Simulation summary

CdMgS2 [#156], manganese-on-cadmium substitution (site 2 of 3), 1 out of 9 by DFT (PBEsol) => energy of substitution 0.37 eV
(11-20)-oriented NiPdCo2 surface [#187], film thickness 5.1 Å by r2SCAN meta-GGA => DOS within ~0.2 eV of E_F 0.841 states/eV per atom, spin polarisation near the Fermi level -56.63 %, highest spin magnetic moment among all atomic sites 2.189 μB
(100)-oriented SnPbS2 surface [#59], film thickness 4.1 Å by TASK => IP 4.94 eV
BaIr2Sn2 [P4/nmm], (100) surface, 4.5 Å film by optB88-vdW => work function φ 3.37 eV
PbHgMg4Se4Te2 [#8] by r2SCAN meta-GGA => Debye temperature (elastic) 165.1 K
InPdCa4 [#15] by HSE06 hybrid DFT => calculated band gap 0.00 eV
(010)-oriented InBi2O4F surface [#12], film thickness 3.4 Å by DFT (PBEsol) => surface formation energy 0.56 J m-2
(100)-oriented monoclinic Lu2O3 surface, film thickness 4.5 Å by HISS => electron affinity (EA) 1.88 eV; vs measured: Lu2O3 (Ia-3): electron affinity 2 eV
Au6CuIn2 [P42/mnm] by PET-OMat-S (machine-learned potential) => formation energy per atom -0.11 eV atom⁻¹
PtNb7 [#166], neutral niobium vacancy (site 3 of 3), 32-atom host supercell, Pt-rich regime by DFT (PBEsol) => defect formation enthalpy ΔH_f 3.26 eV
(010)-oriented Al3Ag3Co2 surface [#8], film thickness 5.7 Å by HSE03 (remark: doubtful) => work function φ 4.18 eV
La6IrCo [R-3] by PET-OMat-S (machine-learned potential) => bulk modulus 35 GPa
SnAl4SiSe2 [#82] by HSE03 => average volume per atom 25.1 Å³/atom
KInW2O8 [P-3m1], neutral H interstitial, 36-atom cell by MS-PBEl => calculated widest DOS gap near the Fermi level E_F 3.783 eV, calculated energy gap between occupied and unoccupied states 1.115 eV
V3C2Si [#194], aluminum-on-silicon substitution, 1 out of 8 by r2SCAN meta-GGA => energy of substitution -0.26 eV
TiF [#166], two-dimensional crystal, 2L by DFT-LDA => calculated band gap 0.00 eV